Formula; Symmetry; Functional; K0 [GPa]
Ca2MoN3; No. 2; MACE-MPA-0+D3(BJ) (machine-learned potential); 85
MgCd3STe3; No. 160; PET-OMat-S (machine-learned potential); 37
Sc2Pd2Ge; C2/c; PET-OMat-S (machine-learned potential); 110
SrCa2Zn2Ga7; No. 166; r2SCAN meta-GGA; 59
TaNbI6Br2; No. 5; rVV10; 20
Ti2TaNbC4; P4mm; MACE-MPA-0 (machine-learned potential); 307
Cr3Fe; No. 166; DFT (PBEsol); 265
CoPt2O6; No. 162; DFT (PBEsol); 151
CsKPtTe2; Imm2; DFT (PBEsol); 24
NbRhPtCu; No. 119; PET-MAD-S 1.6 (machine-learned potential); 216
InGa2AlO6; C2/c; SevenNet-0 (machine-learned potential); 156
In3AlAs2Sb2; P3m1; PET-MAD-S 1.6 (machine-learned potential); 51